monoclinic TlGeCl3 (P2_1/m) was studied in r²SCAN+rVV10, where its highest Γ-point phonon frequency without LO–TO splitting equals 319 cm^-1, its absolute Raman efficiency of the dominant line in the 120–400 cm⁻¹ window equals 406.1 10⁻⁹ per cm and steradian, its combined scattering efficiency of all Raman peaks from 120 to 400 cm⁻¹ (longitudinal optical phonons omitted) equals 1326.7 10⁻⁹ per cm and steradian and its fraction of the full spectrum's integrated Raman intensity due to the strongest line from 120 to 400 cm⁻¹ equals 23 %.
tetragonal RbAlBr4 (I4_1/a) was studied in r²SCAN, where its highest Γ-point phonon frequency without LO–TO splitting equals 402 cm^-1, its phonon frequency ω of the strongest Raman-active mode with 120 < ω < 400 cm⁻¹ equals 207 cm^-1, its absolute Raman efficiency of the dominant line in the 120–400 cm⁻¹ window equals 97.8 10⁻⁹ per cm and steradian, its combined scattering efficiency of all Raman peaks from 120 to 400 cm⁻¹ (longitudinal optical phonons omitted) equals 106.4 10⁻⁹ per cm and steradian and its fraction of the full spectrum's integrated Raman intensity due to the strongest line from 120 to 400 cm⁻¹ equals 45 %.
rhombohedral RbK(IO3)2 (R3) was studied in r²SCAN, where its highest Γ-point phonon frequency without LO–TO splitting equals 798 cm^-1, its phonon frequency ω of the strongest Raman-active mode with 700 < ω < 1400 cm⁻¹ equals 777 cm^-1, its absolute Raman efficiency of the dominant line in the 700–1400 cm⁻¹ window equals 425.0 10⁻⁹ per cm and steradian, its combined scattering efficiency of all Raman peaks from 700 to 1400 cm⁻¹ (longitudinal optical phonons omitted) equals 551.6 10⁻⁹ per cm and steradian and its fraction of the full spectrum's integrated Raman intensity due to the strongest line from 700 to 1400 cm⁻¹ equals 35 %.
Sn3SF4 (R3) was studied in r²SCAN, where its highest Γ-point phonon frequency without LO–TO splitting equals 424 cm^-1.
tetragonal LaNi2Sb2 (I4/mmm) was studied in r²SCAN, where its highest Γ-point phonon frequency without LO–TO splitting equals 221 cm^-1 and its minimum optical vibrational frequency equals -57 cm^-1.
CaCl2F8 (P4/mcc) was studied in r²SCAN, where its highest Γ-point phonon frequency without LO–TO splitting equals 698 cm^-1, its absolute Raman efficiency of the dominant line in the 120–400 cm⁻¹ window equals 87.3 10⁻⁹ per cm and steradian, its combined scattering efficiency of all Raman peaks from 120 to 400 cm⁻¹ (longitudinal optical phonons omitted) equals 321.3 10⁻⁹ per cm and steradian and its fraction of the full spectrum's integrated Raman intensity due to the strongest line from 120 to 400 cm⁻¹ equals 12 %.
Within r²SCAN, pyrochlore lanthanum dititanate (Fd-3m) is found to have a highest Γ-point phonon frequency without LO–TO splitting of 716 cm^-1.
Within r²SCAN, scheelite-type sodium perrhenate is found to have a highest Γ-point phonon frequency without LO–TO splitting of 991 cm^-1, a phonon frequency ω of the strongest Raman-active mode with 120 < ω < 400 cm⁻¹ of 339 cm^-1, an absolute Raman efficiency of the dominant line in the 120–400 cm⁻¹ window of 98.9 10⁻⁹ per cm and steradian, a combined scattering efficiency of all Raman peaks from 120 to 400 cm⁻¹ (longitudinal optical phonons omitted) of 270.4 10⁻⁹ per cm and steradian and a fraction of the full spectrum's integrated Raman intensity due to the strongest line from 120 to 400 cm⁻¹ of 13 %.